Simulation summary

Formula  Case  Theory  Remark  Interatomic distance between the attacked and leaving selenium atoms [Å]  Se(attacked)–H(attacking, from the molecule) distance [Å]  d(H_attacking–H_transferred) [Å]  r(leaving Se···transferred H) [Å]
As<sub>2</sub>Se<sub>3</sub> with an amorphous structure  reaction Se-Se + H2 → Se-H + H-Se of one molecule with one Se-Se bond, at one 2.37 Å bond picked for a low transition state, with the attacked Se bonded to 1 Se and 1 As, and the leaving Se to 1 Se and 1 As at an angle of 86° to the bond, with the molecule beside it, before it reacts  r2SCAN+rVV10  a learned potential made the glass  2.37  3.42  0.75  2.90